Computed values

Compound, Case, Theory, Bond length O-C [Å], Bond length O-Si [Å], Hydrogen-bond length from H to its acceptor (accepted from O) [Å], Height above the adsorbate-free surface's top heavy atom [Å]
(101)-oriented α-cristobalite SiO2 with a single-silanol surface concentration of 4.9 × 10¹⁴ cm⁻², "O atom (in a molecule with no bond to the surface; bonded to C and Si; accepting an H bond from O) of intact adsorbed SiMe3(OMe), adsorbate coverage of 0.61 per nm²", r2SCAN+rVV10, 1.43, 1.68, 1.61, 1.6